Computed values

hP12-tungsten diboride (#194) was studied in r2SCAN+rVV10//rev-vdW-DF2 (remark: not checked against measurements), where its formation energy equals -0.3 eV/atom.
MoOCl4 (P-1) was studied in r2SCAN+rVV10//rev-vdW-DF2 (remark: not checked against measurements; has imaginary modes), where its formation energy (from solid Mo and O₂ gas and Cl₂ gas) equals -1.3 eV/atom.